Calculated properties

According to r2SCAN+rVV10, ordered Mg0.4Cd0.2Zn0.4Te (I-4m2) has an a-axis lattice thermal conductivity at 300 K (r2SCAN, phonon BTE) of 6.46 W/mK, a κ_ph(300 K) parallel to b from the Peierls–Boltzmann equation at the r²SCAN level of 6.46 W/mK, a c-axis lattice thermal conductivity at 300 K from the Boltzmann transport equation with r2SCAN of 3.79 W/mK, a phonon mean free path at 50% cumulative lattice thermal conductivity at 300 K (BTE, r2SCAN) of 84.8 nm, a κ_L (avg., isotopically pure, 300 K, r2SCAN-BTE) of 5.71 W/mK and a Γ_4ph/Γ_total of heat-carrying phonons at 300 K (r2SCAN, BTE) of 23.1 %.